When Cd4Se3Te (Cm) (+1.12% shear strain between [010] and [100]) is calculated with WC, the directional harmonic mean hole mass ⟨1/m_h*⟩⁻¹ is 0.132 m_0, the energy difference ΔE with respect to the unstrained lattice is 0.126 meV atom⁻¹ and the σ_shear is 0.119 GPa.

When Sn3N4 (tin nitride) (I-43d) is calculated with revPBE+D3(BJ), the directional harmonic mean hole mass ⟨1/m_h*⟩⁻¹ is 0.931 m_0, the G_Hill is 17.93 GPa, the isotropic Young's modulus in the Voigt–Reuss–Hill (VRH) scheme is 48.76 GPa, the elastic stiffness constant C11 is 68.03 GPa and the elastic stiffness constant C12 is 53.05 GPa. Experimentally, Sn3N4 (γ, spinel, Fd-3m) has a shear modulus of 64 GPa (nanoindentation).

When Ge8SSe7 (Cm) is calculated with rev-vdW-DF2 (remark: doubtful), the directional harmonic mean hole mass ⟨1/m_h*⟩⁻¹ is 0.376 m_0.

When karrooite (MgTi2O5) (Cmcm) (-1% biaxial strain in the (100) plane) is calculated with optB88-vdW (remark: doubtful), the directional harmonic mean hole mass ⟨1/m_h*⟩⁻¹ is 1.033 m_0.